DFT results

When an N vacancy near the interface of Si3N4 on the polar faces of Al0.25Ga0.75N (2.3 Å into the amorphous Si3N4 from interface 2, the N face, (000-1), of Al0.25Ga0.75N against Si3N4, at a site bonded to 3 Si) is calculated with HISS (remark: one site in one model; a metastable level in HSE06; a nearby site is lower; a lower state of another sort isn't counted; the defect moves or rebonds away from this site; not converged with the cell's size; the same calculation in HSE06 missed its lab check), the thermodynamic charge transition level ε(0/-1) referenced to the Al0.25Ga0.75N valence band maximum is 2.59 eV.